Simulation summary

HSE06-D3(BJ)//r2SCAN+rVV10 predicts that the reaction O-W(NtBu)2(NMe2)* + NH3 → O-W(NtBu)2(NH2)* + HNMe2 (co-reactant's ligand exchange; following O-H* + W(NtBu)2(NMe2)2 → O-W(NtBu)2(NMe2)* + HNMe2; the grafted W is bonded to one O of the surface) on (101) surface of α-cristobalite SiO2 with 4.9 Q³ silanols per nm² (1.63 nm² cell) (remark: r2SCAN+rVV10 missed its lab check on barriers; a higher saddle may lie on the way) has an activation energy from the adsorbed state of 0.98 eV, a ΔETS (vs. separated reactants) of 0.28 eV, a backward barrier from an intermediate of 0.12 eV and an overall barrier Eb (biggest climb from any state to a downstream state, up to and including desorption) of 1.15 eV.